Computed values

[r2SCAN] CoAl [Pm-3m, #221], under uniaxial compression along [111], all other stress components relaxed (remark: past the first instability in r2SCAN): compressive Cauchy stress at a compressive strain of 30% = 413.6 GPa
[r2SCAN] ZnO [P6₃mc, #186], WZ, [10-10] compression, other σij = 0: compressive Cauchy stress at a compressive strain of 12% = 10.6 GPa, compressive Cauchy stress at a compressive strain of 14% = 11.2 GPa, compressive Cauchy stress at a compressive strain of 16% = 11.0 GPa, compressive Cauchy stress at a compressive strain of 18% = 9.11 GPa
[PBEsol] BAs [F-43m, #216], under uniaxial compression along [111], all other stress components relaxed: compressive Cauchy stress at a compressive strain of 0.8% = 2.70 GPa, compressive Cauchy stress at a compressive strain of 2% = 6.91 GPa, compressive Cauchy stress at a compressive strain of 4% = 14.4 GPa, compressive Cauchy stress at a compressive strain of 6% = 22.3 GPa, compressive Cauchy stress at a compressive strain of 8% = 30.5 GPa, compressive Cauchy stress at a compressive strain of 10% = 39.0 GPa
[RPBE] InAs [F-43m, #216], under uniaxial compression along [100], all other stress components relaxed: compressive Cauchy stress at a compressive strain of 12% = 3.92 GPa, compressive Cauchy stress at a compressive strain of 14% = 4.29 GPa, compressive Cauchy stress at a compressive strain of 16% = 4.60 GPa, compressive Cauchy stress at a compressive strain of 18% = 4.83 GPa, compressive Cauchy stress at a compressive strain of 20% = 5.03 GPa, compressive Cauchy stress at a compressive strain of 22% = 5.13 GPa
[RPBE] TaN [P-6m2, #187], structure type WC, compressive load ∥ [0001], other σij = 0 (remark: past the first instability in r2SCAN): compressive Cauchy stress at a compressive strain of 20% = 245.7 GPa
[PBEsol] ZrN [Fm-3m, #225], under uniaxial compression along [110], all other stress components relaxed: compressive Cauchy stress at a compressive strain of 12% = 57.1 GPa, compressive Cauchy stress at a compressive strain of 14% = 69.3 GPa, compressive Cauchy stress at a compressive strain of 16% = 81.8 GPa, compressive Cauchy stress at a compressive strain of 18% = 93.5 GPa, compressive Cauchy stress at a compressive strain of 20% = 104.3 GPa